Simulation summary

Compound  Symmetry  Theory  Bulk modulus B0 [GPa]
Li5HF4  R-3m, no. 166  PET-MAD-S 1.6 (machine-learned potential)  63
Ca4PoTe3  Pm-3m, no. 221  PET-MAD-S 1.6 (machine-learned potential)  40
Nb2FeMn  Fm-3m  MACE-MPA-0 (machine-learned potential)  186
MoWTi2Si2Ge6  C2  HSE06  158
Fe2Pd3Ni  C2/m, no. 12  PBEsol  198
In6As2SeS3  C2, no. 5  PBEsol  68
BaSiS3  C2/m, no. 12  SevenNet-0+D3(BJ) (machine-learned potential)  30
Br4I3Cl  Imm2, no. 44  rVV10  14
CdMg2S2O  Cm  PBEsol  68
Cu2GeSTeSe  P21  PBEsol  69
NbAlW10  P-1, no. 2  PBEsol  285
Mo4S3SeTe4  P3m1, no. 156  r2SCAN+rVV10  45
SnSi9  I-4, no. 82  PBEsol  86
TiMoPtAl3  Amm2, no. 38  PBEsol  166
VNb3  P4/mmm, no. 123  MACE-MPA-0 (machine-learned potential)  157
Ni5SiP  P4/mmm, no. 123  PBEsol  228